Simulation summary

- Li7O3 (R-3, no. 148): DFT (r2SCAN) computed direct band gap 2.94 eV
- AlZr2Se6 (C2/m, no. 12): r²SCAN+rVV10 volume 26.0 A^3/atom
- BeCdSn2As4 (I-42m, no. 121), (102) face: r²SCAN+rVV10 ionisation energy 5.21 eV
- magnesium orthosilicate (Cmmm, no. 65), (201) face: DFT (r2SCAN) γ_surf 0.82 J/m2
- ScV2Ge (I41/amd, no. 141): DFT (r2SCAN) formation energy -0.48 eV atom⁻¹
- MoNi (P4/nmm, no. 129): DFT (r2SCAN) D_calc 9.87 g/cm³, signed distance to the hull of all other phases (positive above) 97 meV/atom, cohesive energy of the solid 5.08 eV atom⁻¹, DOS at E_F 0.81 per eV per atom
- MgAuAl2 (Cmcm, no. 63): DFT (r2SCAN) D_calc 6.37 g/cm³, cohesive energy of the solid 3.48 eV atom⁻¹, DOS at E_F 0.309 per eV per atom
- ZnInHfN3 (P21, no. 4): r²SCAN+rVV10 computed direct band gap 2.00 eV
- ZrNb2O5 (P21/c, no. 14): r²SCAN+rVV10 volume 11.2 A^3/atom
- lithium borocarbide (P63/mmc, no. 194): the RPA on formation and cohesion (on r²SCAN's orbitals) ΔE_f^RPA -0.47 eV atom⁻¹, RPA cohesive energy 5.18 eV atom⁻¹
- NiMnO2 (Pnnm, no. 58): hybrid DFT (HSE06) mean altermagnetic spin-splitting energy calculated with the HSE06 hybrid functional 0.071 eV
- NiSe4 (P21, no. 4): r²SCAN+rVV10 total magnetic moment per atom 0.00 μ_B/atom